an extra Li atom in amorphous Ru46W28N26 (relaxed from the largest voids, mean over sites) was studied in RPBE on r²SCAN geometries (remark: the same calculation in r2SCAN missed its lab check; a learned potential made the glass; the glass settled further at some sites; single hops understate the barrier to diffusion), where its barrier of the easiest single hop equals 1.05 eV and its solution energy at the easiest hop's saddle (against bulk Li) equals 0.36 eV. Within r²SCAN, an B atom dissolved interstitially in amorphous Ta50N32O18 (inserted into the largest voids, then relaxed, average over sites) (remark: this method missed its lab check; a learned potential made the glass; the glass settled further at some sites; single hops understate the barrier to diffusion) is found to have a barrier of the easiest single hop of 1.22 eV and a solution energy at the easiest hop's saddle (against bulk B) of 1.39 eV. an P atom dissolved interstitially in amorphous Ru37Ta37N26 (inserted into the largest voids, then relaxed, average over sites) was studied in PBEsol on r²SCAN geometries (remark: the same calculation in r2SCAN missed its lab check; a learned potential made the glass; single hops understate the barrier to diffusion), where its barrier of the easiest single hop equals 1.37 eV and its solution energy at the easiest hop's saddle (against bulk P) equals 0.86 eV.